First-principles data

| Formula | Space group | System | Method | Remark | Result |
|---|---|---|---|---|---|
| CdGa₄As₄Se | No. 160 | (112̄0) slab, 8.2 Å slab | DFT-PBE | - | mean distance to the closest neighbouring atom 2.478 angstrom; height difference between the highest and lowest nuclei in the film 6.976 angstrom; min. internuclear distance 2.411 angstrom |
| Zn-Al compound ZnAl | No. 166 | - | DFT-PBE | - | a-axis length 2.871 angstrom; c 13.36 angstrom |
| SbOBr3 | C2/m | neutral Br vacancy (site 2 of 3), 30-atom cell | rVV10 | - | mean outward displacement of first-shell atoms from the defect site -0.085 angstrom; maximum atomic displacement in the host lattice 0.357 angstrom |
| strontium zirconium palladium antimonide (SrZrPd₂Sb₂) | No. 160 | - | DFT (LDA) | doubtful: it includes the strain energy of another functional's geometry | ΔEf -0.90 eV atom⁻¹ |